Task: estimate the MACE-MPA-0 (machine-learned potential) result for LaP (space group Pm-3m).
Answer: E_form -1.22 eV per atom
Experimentally, LaP (NaCl type, Fm-3m) has a formation enthalpy of -72.2 kcal/mol, or -1.57 eV/atom.

Task: estimate the PBEsol result for Al3 Ga3 N4 P2 (space group P3m1) (-3% uniaxial strain parallel to [112̄0]).
Answer: volume 13.3 Å³ per atom